At the ωB97M-V/C-PCM//B3LYP-D4 level, the cleavage of the Sc–N bond by HCl in water for the ScF₂(H₂O)-NHSc(OH)₂(H₂O) cluster model of ScN (3 further explicit waters, etchant at 1 mol/L, its parts already together, a path on which the metal first binds the new group) (remark: this method missed its lab check; the metal has fewer neighbors than in many solids, so may react far more easily than its film; the metal may hold too few waters; ωB97M-V's barriers on metals are below measured ones; forms with a further bridge, which can be much lower, were left out) shows a largest free energy barrier at 25 °C measured from the reactants or any preceding minimum of 62.4 kJ/mol and a common logarithm of the transition-state theory (TST) rate per bond per second with 1 molar pre-associated etchant at 25 °C of 1.9. According to PBE0-D3(BJ) on r2SCAN+rVV10 geometries, the reaction Si-O + NH3 → Si-NH2 + H-O of one molecule with one Si-O bond in Hf₂Si₂O₅N₂ in the amorphous state (lowest found in a search over such bonds) (remark: barely checked against measurements; a learned potential made the glass; probably about 0.2 eV too low, to judge by coupled cluster on molecules; the search is unsure in glasses with a metal) has a transition-state energy relative to the gas-phase molecule and pristine glass of 0.43 eV. At the RPBE-D3//r2SCAN+rVV10 level, SiF₄ on Si(111) terminated by one Cl atom per surface Si atom (coverage 0.87 per nm², intact) (remark: not checked against measurements) shows an E_ads (negative for stable adsorption) of -0.15 eV. According to LAK on r2SCAN geometries, α-Ga2O3 (R-3c) with F on 1.04% of the O sites (6.5×10²⁰ cm⁻³) (periodic array of neutral dopants, at the undoped r2SCAN lattice, no spin-orbit coupling) (remark: the same calculation in HSE06 missed its lab check) has a calculated energy gap change of the dopant-free host with an equal number of excess electrons in a homogeneous neutralizing background of -0.006 eV, an optical effective mass m*_opt of the dopant-free host with as many extra electrons and a uniform neutralizing background of 0.376 m0 and an unscreened plasma energy ħω_p of the undoped host at the same electron density in jellium of 1.54 eV. At the binary-encounter-Bethe (BEB) theory on G0W0 levels//ωB97X-D3(BJ) level, gaseous NbF3Cl2 (name: dichlorotrifluoroniobium) (remark: not checked against measurements) shows a total electron-impact ionization cross section at 15 eV of 0.659 Å², a total electron-impact ionization cross section at 20 eV of 3.39 Å², a total electron-impact ionization cross section at 30 eV of 7.74 Å², a total electron-impact ionization cross section at 50 eV of 11.8 Å², a total electron-impact ionization cross section at 70 eV of 13.2 Å² and a total electron-impact ionization cross section at 100 eV of 13.4 Å². At the DFT-r2SCAN level, an In atom (bonded to 5 O; to 6 O without the defect; 2.48 Å from the defect) at an O vacancy (charge +2; the missing O was bonded to 4 In; nearest metals In at 2.3 Å, In at 2.5 Å, In at 2.5 Å, In at 3.1 Å and In at 3.6 Å) in a-InGaZnO (In:Ga:Zn = 10:1:1) (remark: not checked against measurements; a learned potential made the glass; without the cell's charged background, about 0.2 eV higher per unit of positive charge; with the core hole its sign may differ) shows an initial-state In 1s binding energy relative to the average for indium in the defect-free film of 0.27 eV and an In 1s BE shift (initial state only, same atom, defective minus pristine) of 0.39 eV. At the DD-PBE0 on HSE06 geometries level, a pair made of an interstitial H atom and substitutional Zn on the Al site in wurtzite aluminum nitride (space group P6₃mc) (charge -1, spin 1/2, about Cs symmetry, nucleus: Zn with 4 N at 2.01 to 2.04 Å, part of the defect, 2.37 Å from the atom with the most spin) (remark: this charge is never the stable one; the isotropic part lacks core polarization) shows an isotropic hyperfine coupling constant of ⁶⁷Zn of 2.94 MHz and a ⁶⁷Zn anisotropic hyperfine constant b (A∥ = a + 2b) of 0.29 MHz. According to r2SCAN+rVV10, a loss peak (mostly the symmetric C-H stretch of CH3 bonded to O) in the infrared difference spectrum (after less before, reacting groups only, field normal to the surface, 20 cm-1 line width) of the step OMe* → H2C=O* + H* (earlier: OMe is adsorbed alone) on Mo(110) with no preadsorbed species (1.1 nm² cell) (remark: not checked against measurements; the product may have lower forms) has an IR intensity loss per cell (equivalent single line of the same peak height) of 18 km/mol. According to HSE06 on r2SCAN geometries, an O atom (bonded to 1 In, 1 Ga and 2 Zn; 3.55 Å from the defect) at an O vacancy holding two H (charge 0; as two H on metals; the missing O was bonded to 2 In, 1 Ga and 1 Zn; nearest metals Zn at 1.7 Å, Ga at 2.0 Å, In at 2.8 Å, In at 2.8 Å and In at 3.2 Å) in amorphous In-Ga-Zn oxide (In:Ga:Zn = 3:2:1) (remark: such values missed their lab check; a learned potential made the glass; includes a lasting rearrangement of the glass) has a C_Q(¹⁷O) of -2.39 MHz. At the r2SCAN+rVV10 level, a Cl atom (in Cl2HHfO; bonded to Hf; one of 2 alike) of the adsorbed product of the step O-HfCl3* + H2O → O-HfCl2(OH)* + HCl (earlier: HfCl4 binds at O-H and loses Cl as HCl) on hydroxylated monoclinic HfO2(001), with 7.6 bridging OH per nm² (coverage 0.95 per nm²) (remark: the product may have lower forms) shows a Cl–Hf bond length of 2.43 Å and a vertical distance above the highest heavy atom of the adsorbate-free surface of 2.1 Å. According to RPBE, Re diffusion along the Mo(110)/Ti-terminated TiN(111) coincidence interface (matched at 14:13 surface cells, rotated by 0.8°, TiN strained by 0.2% and -2.7%) (remark: the same calculation in r2SCAN missed its lab check; an idealized interface) has an E_m of the Re–vacancy complex on Mo sites, ∥ [1̄11] of 1.33 eV and an E_m of the Re–vacancy complex on Mo sites, ∥ [11̄2] of 1.33 eV. At the rev-vdW-DF2 on r2SCAN+rVV10 geometries level, the reaction Si-O + H2S → Si-SH + H-O of one molecule with one Si-O bond in amorphous silicon oxycarbide with 9% C and no H (modelled as Si42C10O64) (at one 1.66 Å bond picked as typical, with the attacked Si bonded to 3 O and 1 C, and the leaving O to 2 Si at an angle of 129° to the bond) (remark: the same calculation in r2SCAN+rVV10 missed its lab check on reaction energies; the glass is a bond-switching model; other bonds change too) shows a reaction energy relative to the gas-phase molecule and the pristine glass (negative = exothermic) of 1.83 eV.